First-principles data

Crystal, Case, Theory, Remark, Energy of the pre-reaction complex relative to the gas-phase molecule and the bare glass [eV]
bond-switch-generated a-SiO₂ of normal density, "reaction Si-O + H2 → Si-H + H-O of one molecule with one Si-O bond, for cleavage of one 1.62 Å bond selected for a low transition-state energy, where the attacked Si has 4 O neighbors and the departing O has 2 Si neighbors, with an Si–O–Si angle of 122°", r²SCAN+rVV10, not checked against measurements; the glass is a bond-switching model, -0.12
"SiN:H (Si-rich, amorphous, H content 13 at.%, model Si₅₂N₅₆H₁₆)", "reaction Si-H + HBr → Si-Br + H2 of one molecule with one Si-H bond, at one 1.5 Å bond picked for a low transition state and for a low product, with the attacked Si bonded to 1 H, 2 N and 1 Si, and the leaving H to 1 Si", PBE0-D3(BJ) on r²SCAN+rVV10 geometries, not checked against measurements; the glass is a bond-switching model, -0.40
Hf₂Si₂O₅N₂ with an amorphous structure, "reaction Si-N + HBr → Si-Br + H-N of one molecule with one Si-N bond, at one 1.75 Å bond picked for a low transition state and as typical, with the attacked Si bonded to 2 O and 2 N, and the leaving N to 3 Si at angles of 110° and 120° to the bond", r²SCAN+rVV10, not checked against measurements; a learned potential made the glass; other bonds change too; the search is unsure in glasses with a metal, 1.38
amorphous GeSe2, "reaction Ge-Se + H2S → Ge-SH + H-Se of one molecule with one Ge-Se bond, at one 2.38 Å bond picked for a low product, with the attacked Ge bonded to 4 Se, and the leaving Se to 2 Ge at an angle of 81° to the bond", r²SCAN+rVV10, not checked against measurements; a learned potential made the glass, -0.42
Si₄₀O₇₀ model of amorphous SiOₓ with x = 1.75, "reaction Si-Si + H2 → Si-H + H-Si of one molecule with one Si-Si bond, one typical site, d(Si–Si) = 2.35 Å, attacked Si bound to 3 O + 1 Si, leaving Si to 3 O + 1 Si, ∠(attacked–leaving–neighbor) = 105°, 112°, 116°", r²SCAN+rVV10, not checked against measurements; the glass is a bond-switching model, -0.10
amorphous SiOₓ with x = 1.5 (modelled as Si44O66), "reaction Si-O + H2 → Si-H + H-O of one molecule with one Si-O bond, at one 1.65 Å bond picked for a low product, with the attacked Si bonded to 2 O and 2 Si, and the leaving O to 2 Si at an angle of 153° to the bond", PBE0-D3(BJ) on r²SCAN+rVV10 geometries, not checked against measurements; the glass is a bond-switching model, 0.02
MgSiO₃ with an amorphous structure, "reaction Mg-O + NH3 → Mg-NH2 + H-O of one molecule with one Mg-O bond, at a 1.88 Å bond chosen for low product energy, attacked Mg: 4 O, leaving O: 1 Si + 2 Mg at 118° and 119° to the bond", rev-vdW-DF2 on r²SCAN+rVV10 geometries, not checked against measurements; a learned potential made the glass; other bonds change too; the search is unsure in glasses with a metal, -1.13
Si₂₂C₂₂O₃₃H₆₆ supercell representing low-k OSG (SiCOH) with one terminal methyl per Si, "reaction Si-O + H2S → Si-SH + H-O of one molecule with one Si-O bond, site selected as typical, Si–O distance 1.62 Å, first shell of 3 O and 1 C for the attacked Si and 2 Si for the leaving O, Si–O–Si = 148°", r²SCAN+rVV10, not checked against measurements; the glass is a bond-switching model, -0.43